Simulation summary

the tetragonal CaZrIr₂ (110) surface [P4/mmm] (4.5 Å slab) was studied in r2SCAN+SOC, where its near-Fermi-level density of states (DOS, window half-width ≈ 0.2 eV) equals 0.682 states/eV per atom.